DFT results

Na2Te2O7 (space group Imma); HSE06; calculated smallest direct gap 2.70 eV; bandgap calculated with spin–orbit coupling (SOC) 2.70 eV; calculated minimum direct band gap with spin-orbit coupling 2.71 eV
AgC2Na (space group P4/mmm, No. 123); r2SCAN; Pugh's ratio B/G 2.07; longitudinal sound velocity 4.44 km/s; vt 2.40 km/s; Debye sound velocity vD 2.68 km/s; Debye temperature 303 K; κph,min 0.74 W/m·K
Au5GeIn4 (space group P1, No. 1); r2SCAN; modulus of rigidity 15.1 GPa; Young's modulus E 42.5 GPa; Poisson's ratio 0.41; mass density 11.8 g/cm³; hydrostatic bulk modulus 71.8 GPa; universal anisotropy index A^U 1.8
Na2PdIn2O6 (space group C2/m); r2SCAN; average atomic basin volume of sodium from Bader analysis 8.5 Å3; average atomic basin volume of palladium from Bader analysis 11.2 Å3; average atomic basin volume of indium from Bader analysis 12.1 Å3; average atomic basin volume of oxygen from Bader analysis 15.1 Å3
CuF6HgK2 (space group I4/m, No. 87); r2SCAN; magnetization M 0.10 μ_B/atom
La2P2Pd5 (space group P4/mmm, No. 123); r2SCAN; bare conduction-electron plasma energy Ep 2.52 eV; lowest volume plasmon energy Ep 13.03 eV; solar absorptance αs (opaque) 47 %; visible transmittance T_vis at a film thickness of 10 nm 22 %; hyperbolic window width 0.00 eV; average interband contribution to Im(ε) in the 800–2500 nm range 34
F3Ti (space group Cmmm, No. 65); r2SCAN+U; number of electrons in occupied 3d states per Ti atom 1.9; normalized first moment of the occupied Ti 3d projected density of states about the VBM -3.91 eV; number of electrons in occupied 2p states per F atom 5.6; normalized first moment of the occupied F 2p projected density of states about the VBM -6.09 eV
CsHoS2 (space group R-3m); r2SCAN+rVV10; average atomic basin volume of cesium from Bader analysis 34.5 Å3; average atomic basin volume of holmium from Bader analysis 15.4 Å3; average atomic basin volume of sulfur from Bader analysis 31.5 Å3